Calculated properties

## molybdenum phosphide (No. 187), (11$\bar{2}$0) face, 8.0 Å film
DFT-PBEsol results
γ$_{surf}$: 2.74 J m-2

## MgHgZn2S4 (P3m1), (11-20) surface, 9.8 Å film
revPBE results
remark: doubtful: it includes the strain energy of another functional's geometry
γ$_{surf}$: 0.21 J m-2

## Rh2CdPb3 (Fmm2), (110) surface, 10.0 Å film
DFT-PBE results
γ$_{surf}$: 0.74 J m-2

## alpha-quartz silica, (0001) face, 12.7 Å film
PW91 results
remark: doubtful: it includes the strain energy of another functional's geometry
γ$_{surf}$: 2.25 J m-2
expt.: SiO2 (quartz, P3121): mean surface energy 0.78 J/m² (powder)

## sinoite (disilicon dinitride oxide), (010) face, 5.5 Å film
DFT-PBEsol results
remark: doubtful: it includes the strain energy of another functional's geometry
γ$_{surf}$: 2.13 J m-2

## PbSSeSn (No. 156), (11$\bar{2}$0) face, 8.1 Å film
PET-OMat-S (machine-learned potential) results
γ$_{surf}$: 0.21 J m-2

## Sc2InN3 (P21/m), (100) surface, 5.5 Å film
DFT-PBE results
remark: doubtful: it includes the strain energy of another functional's geometry
γ$_{surf}$: 2.29 J m-2

## MgZnO2 (R-3m), (11-20) surface, 6.0 Å film
DFT-PBE results
remark: doubtful: it includes the strain energy of another functional's geometry
γ$_{surf}$: 1.94 J m-2

## Mg2SnS3 (P-3m1), (10-10) surface, 16.4 Å film
DFT-PBEsol results
γ$_{surf}$: 0.78 J m-2

## cadmium selenide (No. 225), (001) face, 8.5 Å film
PET-OMat-S (machine-learned potential) results
γ$_{surf}$: 0.24 J m-2

## Co$_{6}$MoSi$_{6}$ (No. 191), (10$\bar{1}$1) face, 3.7 Å film
DFT (r2SCAN) results
remark: doubtful: it includes the strain energy of another functional's geometry
γ$_{surf}$: 2.13 J m-2

## CoNiSi4 (R-3m), (11-20) surface, 7.5 Å film
DFT-PBE results
remark: doubtful: it includes the strain energy of another functional's geometry
γ$_{surf}$: 1.45 J m-2

## bismuth-I, (11$\bar{2}$0) face, 11.5 Å film
MACE-MPA-0 (machine-learned potential) results
γ$_{surf}$: 0.32 J m-2
expt.: Bi (phase not stated): mean surface energy 0.521 J/m² (512 K, in vacuum or argon)

## GeNi$_{2}$Si (No. 25), (110) face, 9.1 Å film
MACE-MPA-0 (machine-learned potential) results
γ$_{surf}$: 0.80 J m-2

## W (Im-3m), (110) surface, 13.5 Å film
DFT-PBEsol results
γ$_{surf}$: 3.57 J m-2
expt.: W (bcc, Im-3m): mean surface energy 2.8 J/m²

## BrCl$_{4}$Na$_{4}$Tl (No. 166), (11$\bar{2}$0) face, 4.1 Å film
PET-OMAD-S (machine-learned potential) results
γ$_{surf}$: 0.22 J m-2

## Pb$_{4}$SSe$_{2}$Te (No. 99), (110) face, 12.3 Å film
DFT-PBE results
remark: doubtful: it includes the strain energy of another functional's geometry
γ$_{surf}$: 0.13 J m-2

## zirconium titanate (No. 13), (001) face, 5.2 Å film
rigid-ion Morse (force field) results
remark: doubtful
γ$_{surf}$: 1.44 J m-2

## Ba2CaMoO6 (Fm-3m), (110) surface, 6.0 Å film
DFT-PBE results
γ$_{surf}$: 0.78 J m-2

## HZO (No. 59), (100) face, 3.5 Å film
DFT-PBE results
remark: doubtful: it includes the strain energy of another functional's geometry
γ$_{surf}$: 0.91 J m-2

## B$_{4}$CoMn (No. 25), (110) face, 7.1 Å film
MACE-MPA-0 (machine-learned potential) results
γ$_{surf}$: 1.69 J m-2

## As$_{3}$Ga$_{5}$P$_{2}$ (No. 44), (100) face, 5.9 Å film
PBEsol+D3(BJ) results
remark: doubtful: it includes the strain energy of another functional's geometry
γ$_{surf}$: 1.08 J m-2

## Si$_{2}$TiW (No. 44), (100) face, 7.7 Å film
DFT-PBEsol results
γ$_{surf}$: 2.40 J m-2

## S$_{2}$Se$_{5}$Sn$_{7}$ (No. 12), (110) face, 8.1 Å film
vdW-DF results
γ$_{surf}$: 0.29 J m-2